Computed values

crystal & space group & method & result \\
\hline
Ca4Zn3Si & Pmm2, #25 & r²SCAN & density 3.11 g/cm³; energy above competing phases 45 meV/atom; cohesive energy 2.52 eV/atom; states at Fermi level 0.55 per eV per atom \\
Li2CaGeO4 (lithium calcium germanate) & I-42m, #121 & r2SCAN+rVV10 & shear modulus 54 GPa; Young's modulus 136 GPa \\